DFT results

- Si2N2O [Cmc21], Cr on Si's site, charge 0, spin 1, about C1 symmetry, nucleus: Si with 1 O at 1.62 Å and 3 N at 1.72 Å, 3.06 Å from the atom with the most spin: HSE06 (remark: the isotropic part lacks core polarization) smallest-magnitude principal value of the ²⁹Si hyperfine tensor -9.66 MHz, middle principal silicon-29 HFC value by magnitude -9.74 MHz, largest-magnitude principal value of the ²⁹Si hyperfine tensor -13.1 MHz
- cubic diamond (C), palladium substitutional, total magnetic moment 3 μB for q = -1 and 2 μB for q = -2: HISS mass-weighted displacement ΔQ between charge states -1 and -2 1.07 amu^½ Å, largest shift in atomic position between the relaxed -1 and -2 charge states 0.10 Å
- isolated Co adatom on Cu(111) with 25% In in the top layer: transition-state theory on PBEsol with r²SCAN+rVV10's prefactor (remark: not checked against measurements; the added element's arrangement is assumed; the prefactor is assumed, and may be tenfold off) exchange rate per path with a surface atom at 25 °C 0.0091 s⁻¹, exchange rate per path with a surface atom at 100 °C 7.6 s⁻¹, exchange rate per path with a surface atom at 250 °C 16000 s⁻¹
- substitutional V on the Cu site in amorphous Cu50Ta50, avg. over sites: RPBE on r²SCAN geometries (remark: not checked against measurements; a learned potential made the glass; only 1 site gave a value; sites were chosen for an easy hop of the host's atom) E_b(solute–V_Cu), neighbouring pair, positive for attraction -0.12 eV, vacancy-mediated migration barrier into an adjacent Cu vacancy 0.94 eV